Computed values

Compound & Case & Method & Remark & log10 A (s⁻¹), reaction from the adsorbed state, 250 °C & log k (base 10, k in s⁻¹) for the surface reaction from the adsorbed state at 250 °C \\
\hline
dried amorphous SiO$_{2}$ surface exposing strained Si sites (free OH density 1.4 nm⁻²) & reaction [C6H5N]H* + HfCl4 → [C6H5N]HfCl3* + HCl at a full inhibitor layer of aniline (bound by aniline → C6H6N* + H*; 1.4 per nm²), 1.45 nm² supercell, gas pressure 10 Pa & transition-state theory on r2SCAN+rVV10 & not checked against measurements; from a constrained structure, not a true saddle; one patch of a glass that a learned potential made; the slab has a lower form; with estimated vibrations & 13.1 & -2.2 \\